[GGA-PBEsol] HfTiGe(001) surface [I4/mmm, #139], 22.1-Å-thick slab: work function = 3.4 eV
[PET-OMat-S (machine-learned potential)] Zr2Sn2FeNi [P42_12, #90]: compression modulus = 114 GPa
[GGA-PBEsol] BaPdP [P213], neutral C interstitial, 24-atom cell: DOS near EF (about ±0.4 eV) = 0.435 states/eV per atom
[r²SCAN] MgAgZn2 [I4/mmm, #139], Ga_Zn, 1/16 substitution: average bond length at the dopant site (12 nearest neighbors) = 2.852 Å, change in cell volume per atom = 0.570 %
[HSE03] InGa2BAs4 [Cm, #8]: calculated bandgap = 0.4 eV
[PET-OMAD-S (machine-learned potential)] Sr4LiHgPd8Sb6 [I-42m, #121]: maximum zone-centre phonon frequency ω_max of the modelled cell = 319.2 1/cm, E_mix (ref. Sr2LiPd4Sb3 and Sr2HgPd4Sb3, both P-4m2) = 1.325 meV per atom
[MS0] HfPdAu2(001) surface [Pmmn, #59], 20.0-Å-thick slab (remark: doubtful: it includes the strain energy of another functional's geometry): surface energy γ = 1.5 J/m²
[r²SCAN+D3(BJ)-ATM] TiHf2TaSe8 [P2/m], Nb substituting for Hf (site 1 of 2), 1 in 4 (remark: doubtful: it includes the strain energy of another functional's geometry): substitutional energy = 1.9 eV
[BEEF-vdW] CsGdS2 [P63/mmc], neutral Cs vacancy, 32-atom cell, from the pure elements (remark: doubtful: it includes the strain energy of another functional's geometry): defect formation enthalpy ΔHf = 2.9 eV
[r²SCAN+D3(BJ)] SnZnSe2 [P63mc]: ΔEf = -0.5 eV/atom
[GGA-PBEsol] MgLaSn [I4/mmm] (remark: doubtful: the average over energy may be far from the value at the Fermi level itself, and can even change the other way): DOS near EF (about ±0.4 eV) = 0.531 states/eV per atom
[HISS] Sc3Zr2N4(10-11) surface [R-3m, #166], 11.0-Å-thick slab (remark: doubtful: it includes the strain energy of another functional's geometry): surface energy γ = 2.7 J/m²